{"compound": "W(110) (clean) vs. a-SiO2 (4.1 OH nm⁻²)", "system": "initial uptake of HfCl4 after the inhibitor benzotriazole (100 Pa; a layer with a one-molecule gap in each cell wherever it stays), gas-phase precursor at a pressure of 10 Pa", "method": "transition-state theory on r2SCAN+rVV10 (no better than guessing on published processes)", "remark": "this method missed its lab check on sticking probabilities; first steps on ideal surfaces, not a film's selectivity; one patch of a glass that a learned potential made; the limits are for a further step that takes 1 s or no time; the slab has a lower form; this approach missed its lab check on selectivity; uptake on SiO2 may be too low; uptake on W(110) may be too high", "lower limit of the common logarithm of the W(110)-to-SiO2 uptake-rate ratio at 250 °C": 0.0, "upper limit of the log10 uptake-rate ratio W(110)/SiO2 at 250 °C": 1.7}